According to LDA, Cl1 I3 K4 (Pm-3m, #221) has a direction-averaged hole mass m_h (harmonic mean) of 0.880 m_0, a Voigt–Reuss–Hill shear modulus of 7.95 GPa, a Young's modulus (Voigt–Reuss–Hill average) of 20.64 GPa, a largest normal-mode wavenumber at the simulation cell's Brillouin-zone center of 144.2 cm⁻¹, a mixing energy relative to KCl and KI in the Fm-3m structure of 39.42 meV per atom and a Hill-averaged Poisson ratio of 0.298.
According to AM05, the (11-20) face of Ag1 In3 (P-6m2, #187) (thickness t = 9.7 Å) (remark: doubtful: the cells may differ in a second way, such as a distortion that only some of them made, so their differences needn't come from the stated change) has a WF of 3.75 eV.
At the PBEsol level, Au1 N1 Sr2 (R-3m, #166) (remark: without LO-TO splitting) shows a highest optical phonon frequency at Γ of 365 cm⁻¹.
At the PBEsol level, the (100) face of In2 Sb4 Sn1 Zn1 (I-42m, #121) (thickness t = 9.6 Å) shows an E_vac − E_VBM of 4.78 eV.
At the PBEsol level, the Mo_Sc defect in NiAs-type ScTe (P63/mmc, #194) (1/24 substitution) shows an electronic density of states near the Fermi level (within about 0.4 eV) of 0.791 states/eV per atom.
According to LDA, the Sc_Ti defect in Ti2AlC MAX phase (Sc doping level: 25%) has an electronic density of states near the Fermi level (within about 0.4 eV) of 0.534 states/eV per atom.
At the r2SCAN level, AlGa3P2As2 (P-1) shows a volume of 21.9 A^3/atom.
According to PBEsol, Cr substituting for Zn (4-fold site) in Zn2Mo3O8 (P63mc) (1 in 4) (remark: doubtful: the moment doesn't fit the electron count, so bands are partly filled on this k-mesh) has an electronic density of states near the Fermi level (within about 0.4 eV) of 0.252 states/eV per atom, a spin polarisation of the electronic states near the Fermi level of 31.39 %, a total magnetic moment per cell of 2.904 μB and a largest local spin magnetic moment μ_spin of 2.038 μB.